| Compound | Symmetry | Case | Theory | Result |
|---|---|---|---|---|
| half-Heusler IrTiAs | - | at 600 K | r2SCAN | κ_lat 12 W m-1 K-1; lattice thermal conductivity κ_pure of isotopically pure material 12 W m-1 K-1; κ_ph with boundary scattering for 100 nm grains 7.4 W m-1 K-1; lattice thermal diffusivity 5.0 mm²/s; isochoric heat capacity Cv 2.37 MJ/(m³ K); mode-heat-capacity-weighted average anharmonic linewidth as a percentage of frequency 0.89 |
| AlBaSi5O2N7 | P1 | at 600 K | r2SCAN | κ_lat 4.2 W m-1 K-1; lattice thermal conductivity κ_pure of isotopically pure material 4.2 W m-1 K-1; κ_ph with boundary scattering for 100 nm grains 3.7 W m-1 K-1; lattice thermal diffusivity 1.5 mm²/s; isochoric heat capacity Cv 2.85 MJ/(m³ K); mode-heat-capacity-weighted average anharmonic linewidth as a percentage of frequency 2.0 |
| AcCl3 (actinium trichloride) | P63/m | at 300 K | r2SCAN+rVV10 | lattice thermal conductivity along the a axis 2.1 W m-1 K-1; b-direction phonon thermal conductivity k_ph 2.1 W m-1 K-1; c-axis lattice thermal conductivity 3.9 W m-1 K-1 |
| Cu2FeSiS4 | I-42m | at 600 K | r2SCAN | lattice thermal conductivity along the a axis 3.4 W m-1 K-1; b-direction phonon thermal conductivity k_ph 3.4 W m-1 K-1; c-axis lattice thermal conductivity 3.2 W m-1 K-1 |
| CdCu2GeTeS3 | Cm | at 300 K | r2SCAN | lattice thermal conductivity along the a axis 3.9 W m-1 K-1; b-direction phonon thermal conductivity k_ph 3.6 W m-1 K-1; c-axis lattice thermal conductivity 3.4 W m-1 K-1 |
| OsLiF6 | R-3 | at 300 K | r2SCAN | lattice thermal conductivity along the a axis 1.6 W m-1 K-1; b-direction phonon thermal conductivity k_ph 1.6 W m-1 K-1; c-axis lattice thermal conductivity 1.9 W m-1 K-1 |
| BiLaK2Te4 | P2/m | at 300 K | r2SCAN+rVV10 | κ_lat 1.4 W m-1 K-1; lattice thermal conductivity κ_pure of isotopically pure material 1.4 W m-1 K-1; κ_ph with boundary scattering for 100 nm grains 1.2 W m-1 K-1; lattice thermal diffusivity 1.3 mm²/s; isochoric heat capacity Cv 1.09 MJ/(m³ K); mode-heat-capacity-weighted average anharmonic linewidth as a percentage of frequency 2.7 |
| ordered Hg0.5Cd0.5Te | Pnma | at 300 K | r2SCAN+rVV10 | lattice thermal conductivity along the a axis 0.21 W m-1 K-1; b-direction phonon thermal conductivity k_ph 0.69 W m-1 K-1; c-axis lattice thermal conductivity 0.17 W m-1 K-1 |
| BiTeCl (bismuth telluride chloride) | P63mc | at 300 K | r2SCAN+rVV10 | κ_lat 2.5 W m-1 K-1; lattice thermal conductivity κ_pure of isotopically pure material 2.5 W m-1 K-1; κ_ph with boundary scattering for 100 nm grains 1.7 W m-1 K-1; lattice thermal diffusivity 2.0 mm²/s; isochoric heat capacity Cv 1.23 MJ/(m³ K); mode-heat-capacity-weighted average anharmonic linewidth as a percentage of frequency 2.6 |
| ZnPtTeO6 | P42nm | at 600 K | r2SCAN | lattice thermal conductivity along the a axis 7.3 W m-1 K-1; b-direction phonon thermal conductivity k_ph 7.3 W m-1 K-1; c-axis lattice thermal conductivity 8.8 W m-1 K-1 |
| NiBr2 (nickel dibromide) | R-3m | at 300 K | r2SCAN+U+rVV10 | κ_lat 7.1 W m-1 K-1; lattice thermal conductivity κ_pure of isotopically pure material 7.2 W m-1 K-1; κ_ph with boundary scattering for 100 nm grains 5.4 W m-1 K-1; lattice thermal diffusivity 4.2 mm²/s; isochoric heat capacity Cv 1.68 MJ/(m³ K); mode-heat-capacity-weighted average anharmonic linewidth as a percentage of frequency 1.3 |
| ZrPd2O6 | P-31m | at 600 K | r2SCAN | κ_lat 11 W m-1 K-1; lattice thermal conductivity κ_pure of isotopically pure material 11 W m-1 K-1; κ_ph with boundary scattering for 100 nm grains 7.5 W m-1 K-1; lattice thermal diffusivity 3.2 mm²/s; isochoric heat capacity Cv 3.36 MJ/(m³ K); mode-heat-capacity-weighted average anharmonic linewidth as a percentage of frequency 1.6 |
| CoCu2SiO5 | C2/m | at 300 K | r2SCAN+U | κ_lat 3.8 W m-1 K-1; lattice thermal conductivity κ_pure of isotopically pure material 3.8 W m-1 K-1; κ_ph with boundary scattering for 100 nm grains 2.5 W m-1 K-1; lattice thermal diffusivity 1.4 mm²/s; isochoric heat capacity Cv 2.65 MJ/(m³ K); mode-heat-capacity-weighted average anharmonic linewidth as a percentage of frequency 4.0 |
| BeZn3Te4 | I-42m | at 300 K | r2SCAN+rVV10 | κ_lat 16 W m-1 K-1; lattice thermal conductivity κ_pure of isotopically pure material 17 W m-1 K-1; κ_ph with boundary scattering for 100 nm grains 5.4 W m-1 K-1; lattice thermal diffusivity 11 mm²/s; isochoric heat capacity Cv 1.45 MJ/(m³ K); mode-heat-capacity-weighted average anharmonic linewidth as a percentage of frequency 0.71 |
| Ba2Co(BO3)2 | C2/m | at 300 K | r2SCAN+U | κ_lat 2.5 W m-1 K-1; lattice thermal conductivity κ_pure of isotopically pure material 2.5 W m-1 K-1; κ_ph with boundary scattering for 100 nm grains 2.1 W m-1 K-1; lattice thermal diffusivity 1.1 mm²/s; isochoric heat capacity Cv 2.31 MJ/(m³ K); mode-heat-capacity-weighted average anharmonic linewidth as a percentage of frequency 3.3 |
| Ca3As2P | P-62m | at 600 K | r2SCAN+rVV10 | κ_lat 2.4 W m-1 K-1; lattice thermal conductivity κ_pure of isotopically pure material 2.4 W m-1 K-1; κ_ph with boundary scattering for 100 nm grains 1.8 W m-1 K-1; lattice thermal diffusivity 1.5 mm²/s; isochoric heat capacity Cv 1.61 MJ/(m³ K); mode-heat-capacity-weighted average anharmonic linewidth as a percentage of frequency 3.0 |